First-principles data

Ca2PtAu (P21/m); DFT-r2SCAN; separation of the closest pair of atoms: 2.815 angstrom
BaLa5Sb6 (C2/m); DFT-r2SCAN; separation of the closest pair of atoms: 3.209 angstrom